Computed values

| formula | symmetry | system | functional | remark | result |
|---|---|---|---|---|---|
| gas-phase dissociative ionization e⁻ + MoF5(NHMe) → MoF4(NHMe) + F⁺ + 2 e⁻ | - | - | PBE0-D3(BJ)//ωB97X-D3(BJ) | not checked against measurements | thermochemical reaction threshold ΔE(0 K) 20.61 eV |
| an O vacancy with added Cl near the interface of amorphous SiO2 on amorphous InGaZnO4 | - | 0.3 Å into the amorphous SiO2 from interface 1 | HISS | one site in one model; shallow levels aren't counted | stable defect charge from VBM to CBM of amorphous InGaZnO4 1 e |
| GaN | - | antimony on the gallium site (Sb_Ga), charge +1, spin 1/2, about C3v symmetry, nucleus: N with 3 Ga at 1.96 Å and 1 Sb at 2.12 Å, with the most spin | r²SCAN on HSE06 geometries | - | CQ(¹⁴N) 0.80 MHz; Voronoi spin population of the atom 0.198 electrons |
| electron-induced dipolar dissociation (DD) of an isolated IrF molecule into Ir⁺ and F⁻ | - | - | PBE0-D3(BJ)//ωB97X-D3(BJ) | not checked against measurements; includes a large, rough spin-orbit shift; a ground state's spin is unsure | thermochemical reaction threshold ΔE(0 K) 9.58 eV |
| NH3-aided reaction of liquid water with Si(SiH3)3-Cl (a cluster model of silicon after a halogen etch) that breaks the Si-Cl bond | - | associative pathway, 3 additional explicit waters, etchant concentration 1 mol/L | PBE0-D3(BJ)/SMD//B3LYP-D4 | this method missed its lab check | complexation free energy at 25 °C (reactant complex minus separated reactants) 27.3 kJ mol⁻¹; Gibbs free energy of the intermediate (adduct) relative to the separated reactants at 25 °C 21.7 kJ mol⁻¹; Gibbs free energy change from the separated reactants to the product complex at 25 °C -43.2 kJ mol⁻¹ |
| p(2×1)-O/Mo(110) (0.5 ML, threefold hollow) | - | O atom (bonded to C, and to 2 Mo of the surface) of intact adsorbed MeCHO, coverage = 0.89/nm2 | PBEsol ΔSCF on r²SCAN+rVV10 geometries | not checked against measurements | core-level O 1s binding-energy shift (relative to O bonded to C in gaseous MeCHO, after adding the adsorbate-free surface's work function) -2.03 eV |
| Al atom dissolved interstitially in amorphous Na2Si2O5 | - | charge state +3, EF at midgap, averaged over the lowest-energy site of each cell | r²SCAN+rVV10 on r²SCAN geometries | not checked against measurements; a learned potential made the glass | incorporation energy with respect to bulk Al -3.72 eV; dissolution energy with respect to a free Al atom -7.46 eV |
| layered hexagonal (held flat) GaN with Lu on 16.7% of the cation sites | - | clamped to the wurtzite phase's (0001) plane at 0% biaxial strain, one quasi-random Ga40Lu8N48 cell | HSE06 on r²SCAN+rVV10 geometries | this method missed its lab check | calculated Eg (counting any defect levels) 2.9 eV |
| gas-phase dissociative ionization e⁻ + GaBr3(NCMe) → GaBr2(NCMe) + Br⁺ + 2 e⁻ | - | NCMe: acetonitrile | r²SCAN-D4//ωB97X-D3(BJ) | not checked against measurements | thermochemical reaction threshold ΔE(0 K) 15.54 eV |
| Ru(0001), with a quarter layer of O in hcp hollows (2×2) | - | O atom (in C7H5O2Ru; bonded to C, and to Ru of the surface; one of 2 alike) of reacted RuCpEt(CO)2 (split into C7H5O2Ru (on Ru) and C2H5 (on Ru)), coverage 0.99 per nm² | r²SCAN+rVV10 | other products may be lower | length of the O–C bond 1.24 Å; length of the O-Ru bond to the substrate 2.15 Å; Δz above the uppermost heavy atom of the adsorbate-free surface 0.9 Å |
| CaNi2Si | P6_3/mmc | - | PBEsol + Boltzmann transport | the same calculation in r2SCAN missed its lab check | phonon-limited electron mean free path at 295 K along the a axis, calculated as ρλ divided by the phonon-limited resistivity 8.88 nm; c-axis electron mean free path at 295 K, ρλ/ρph 7.44 nm; λe along a (current-weighted, T = 295 K) 9.38 nm; current-weighted electron mean free path along the c axis at 295 K 9.54 nm |
| the Nb adatom on Al-terminated D022 Al3Nb(001) | - | ideal cut, lowest-energy termination | DFT-r2SCAN | this method missed its lab check on pure metals' adatoms; its lowest form is Nb on Al's site plus Al adatom; uses lower magnetic states in which it wasn't relaxed; this ideal face wouldn't be stable in equilibrium | activation energy for migration 2.37 eV; activation energy Q for diffusion, formation plus migration, at exact stoichiometry and 300 °C 3.35 eV; saddle-point energy relative to the unreconstructed defect 0.87 eV |
| near-interface O vacancy in Al2O3/Si(001) | - | 2.8 Å into the amorphous Al2O3 from interface 1, the upper (001) face of Si against Al2O3, at a site bonded to 3 Al, Fermi level at the VBM of Si, against O2 molecules | DFT-r2SCAN | one site in one model; a nearby site is lower; a lower state of another sort isn't counted; a lower structure may be missing; not checked against measurements | formation energy (q = +2) 5.64 eV |
| β-Si3N4 | - | native nitrogen interstitial (N_i), spin-polarized, total moment 1 μB at charge state -2 and 0 μB at charge state -3, not the lowest-energy structure but a metastable one at charge state -3 | HISS | one charge is never the lowest (negative U); such values missed their lab check | Eem^vert (e⁻ capture, initial q = -2) 0.52 eV; optical ionization energy (vertical) for electron detrapping from charge -3 3.43 eV; classical (Franck-Condon) emission energy for radiative hole capture at charge -3 3.20 eV; vertical valence-band-to-defect transition energy, initial charge -2 6.11 eV |
| gaseous NiI | - | name: nickel monoiodide | ωB97M-V//ωB97X-D3(BJ) | not checked against measurements; probably a little low, as the bonds to iodine come out too short | E(neutral) − E(anion) with both at the neutral equilibrium geometry 1.27 eV |
| gas-phase dissociative ionization e⁻ + GeH2(iBu) → GeH(iBu)⁺ + H + 2 e⁻ | - | - | r²SCAN-D4//ωB97X-D3(BJ) | not checked against measurements | thermochemical reaction threshold ΔE(0 K) 10.22 eV |
| amorphous multicomponent oxide with In, Ga and Zn cations in a mole ratio of 2:1:3 | - | Ga atom (bonded to 5 O; 3.82 Å from the defect) at interstitial H (charge -1; as H on metal; nearest metals In at 1.8 Å, In at 2.5 Å, In at 2.9 Å, In at 3.2 Å and Zn at 3.3 Å) | DFT-r2SCAN | not checked against measurements; a learned potential made the glass; usually not the lowest form at this charge; without the cell's charged background, about 0.2 eV higher per unit of positive charge; with the core hole its sign may differ | Ga 1s binding energy shift in the initial-state approximation, relative to the Ga mean in the pristine film -0.09 eV; change in the atom's initial-state Ga 1s binding energy on introducing the defect 0.00 eV |
| AlN | - | oxygen on the nitrogen site (O_N), charge state +1, free-carrier scattering neglected, directionally averaged | HSE06 (partly with r²SCAN force constants) + T-matrix and Boltzmann transport | the same calculation in r2SCAN missed its lab check on dopants that give free carriers; the defect's scattering is probably a little low | κph (T = 300 K, n_def = 1 × 10¹⁷ cm⁻³) 340 W/(m·K); κ_lat(300 K) at a defect concentration of 1×10¹⁸ cm⁻³ 340 W/(m·K); phonon contribution to the thermal conductivity at room temperature with 1 × 10¹⁹ defects per cm³ 334 W/(m·K); lattice heat conductivity for 1 × 10²⁰ defects per cubic centimetre at room temperature 294 W/(m·K); κph (T = 300 K, n_def = 1 × 10²¹ cm⁻³) 184 W/(m·K) |
| GaAs | F-43m | intrinsic SF on (111), free-electron density of 10×10²⁰ /cm³ | HSE06 on r²SCAN geometries | not checked against measurements | planar fault energy 38.0 mJ/m² |
| aqueous-phase scission of the silicon–oxygen bond in SiF3-OSiH3 (a molecular model for SiO2) by H3PO4 | - | extra explicit waters: 3, etchant: 1 M, mechanism: associative, path: alternative to the lowest found | ωB97M-V/SMD//B3LYP-D4 | this method missed its lab check; rough, as a constrained structure stands in for a saddle | ΔG‡ at 25 °C (maximum rise in G from the reactants or any prior minimum) 51.3 kJ mol⁻¹ |
| dissociative electron capture by VO(NH2)2 in the gas phase giving VO(NH2) + NH2⁻ | - | - | ωB97M-V//ωB97X-D3(BJ) | not checked against measurements; unsure, as CCSD(T) disagrees | thermochemical reaction threshold ΔE(0 K) 3.29 eV |
| bare WC(0001), ending in W | - | reaction SiMe3(NMe2) → SiC4H12N* + CH3* (SiMe3(NMe2) = (dimethylamino)trimethylsilane), supercell area 0.88 nm², p_gas = 10 Pa | transition-state theory on rev-vdW-DF2//r²SCAN+rVV10 | this method missed its lab check on sticking probabilities; a lower, reacted state exists; with estimated vibrations | log10 k_fwd (k_fwd in s⁻¹, adsorbed reactant) at 250 °C 5.7 |
| monoclinic HfO2(-111) hydroxylated to 2.3 bridged and 2.3 terminal OH groups/nm² | - | surface Hf atom (bonded to 5 O; 1.6 Å below the adsorbate-free surface's top heavy atom) beside the adsorbed product of the step O-H* + (O)2Hf(NEtMe)2* → (O)3Hf(NEtMe)* + HNEtMe (earlier: Hf(NEtMe)4 binds at O-H and loses NEtMe as HNEtMe, then the grafted group loses NEtMe as HNEtMe to another O-H), coverage = 0.76/nm2 | HSE06 ΔSCF on r²SCAN+rVV10 geometries | its lab check passed, but had no case like this; its calibration, in a metal, may not carry over; the product may have lower forms; less sure for a transition metal in a compound | Hf 4f7/2 binding energy (referenced to the vacuum level of the adsorbate-free surface, calibrated to one measured line) 21.36 eV |
| dissociation of adsorbed SiClI3 into SiI3* and Cl* on Si-terminated t-WSi2(112) (tetragonal) | - | - | harmonic transition-state theory on rev-vdW-DF2 | this method missed its lab check on barriers; an adsorbate has partly split | log10 of the rate constant of the forward reaction in s⁻¹ at 200 °C 8.5; log10 of the rate constant of the forward reaction in s⁻¹ at 300 °C 9.2; log10 of the rate constant of the forward reaction in s⁻¹ at 400 °C 9.7 |